Computed values

Crystal & Symmetry & Case & Theory & Remark & Result \\
\hline
La3 Pt1 Si3 & P$\bar{1}$, triclinic & neutral interstitial krypton, 28-atom cell, from the pure elements & PBEsol & - & E$_{form}$ 4.84 eV \\
Ga2SeS & Cm & sheet, 2 layers & HSE06+D3 & doubtful & electron affinity (EA) 3.40 eV \\
zincblende cadmium sulfide & F$\bar{4}$3m, cubic & platinum replacing cadmium, 1 in 16 & TASK & - & net spin magnetization integrated over the cell 2 μ_B; maximum local spin moment 1.002 μ_B \\
N5 Nb4 & I4/m, tetragonal & hafnium replacing niobium, 6.25% Hf & PBEsol & - & average DOS within approximately ±0.4 eV of the Fermi level 0.230 states/eV per atom \\
Hg1 Pb7 Te8 & Pmmm, orthorhombic & selenium replacing tellurium (site 1 of 5), 1 in 16 & r2SCAN+rVV10 & - & substitution energy E$_{sub}$ -0.28 eV \\
Se2 Te2 Ti1 Zr1 & P2/m, monoclinic & sheet, 2 layers & r2SCAN+SOC & - & average DOS within approximately ±0.2 eV of the Fermi level 0.229 states/eV per atom \\
Ga2S2Te & C2/m & - & rev-vdW-DF2 & - & average volume per atom 21.6 Å^3/atom \\
Mo2 S4 Te2 W1 & Cm, monoclinic & sheet, 2 layers & HSE06+D3 & - & mean distance to the closest neighbouring atom 2.449 Å; thickness between the outermost atoms 10.66 Å; mean interlayer d-spacing 6.727 Å \\
ThCr2Si2-type Co2SmSi2 (1 0 1) & - & 3.6 Å slab & SOGGA & doubtful & net spin moment 1.13 Bohr magnetons per atom \\
Hf4 Ni2 Pd1 Pt1 Si4 & Pm, monoclinic & - & r2SCAN & - & transverse acoustic velocity v$_{T}$ in polycrystalline form 2.822 km s⁻¹; θ$_{D}$ from elastic constants 363.1 K \\
Al2 As5 Ga4 P1 & R3, rhombohedral & nitrogen replacing phosphorus, 1 in 4 & r2SCAN & - & a-axis length 6.829 Å; lattice parameter c 19.50 Å; average nearest-neighbor distance at the 4-coordinate dopant site 2.059 Å; atomic volume change ΔΩ/Ω$_{0}$ -2.178 % \\
Ba1 Ga2 Mg1 Zn2 & P$\bar{3}$m1, trigonal & (11$\bar{2}$0) face, 8.8 Å film & HSE12s & - & calculated electronic band gap 0.00 eV \\